Formula  Symmetry  System  Theory  Remark  Formation enthalpy [eV per atom]
hexagonal MoTiN<sub>2</sub>  P-6m2  ordered, space group P-6m2, 6% unlike pairs  DFT-PBEsol  doubtful: it includes the strain energy of another functional's geometry  -1.16
tetragonal NiTiSi<sub>2</sub>  P4/mmm  -  MACE-MPA-0 (machine-learned potential)  -  -0.54
orthorhombic MoZrSi<sub>4</sub>  F222  -  DFT-PBEsol  -  -0.56
hexagonal Ga<sub>3</sub>IrGd<sub>2</sub>  P6<sub>3</sub>/mmc  -  PBE+U  -  -0.69